Calculations on an N atom (in a molecule with no bond to the surface; bonded to N and C; accepting an H bond from O) of intact adsorbed benzotriazole on non-crystalline SiO2 carrying 4.1 OH per nm² of surface (0.69 nm⁻² coverage) with HSE06 ΔSCF on r²SCAN+rVV10 geometries (remark: its lab check passed, but had no case like this; one small patch, and a learned potential made the glass; the surface is metastable, as it has a lower form) yield a N 1s BE (vs. E_vac of the adsorbate-free surface, one-point calibration to experiment) of 405.59 eV.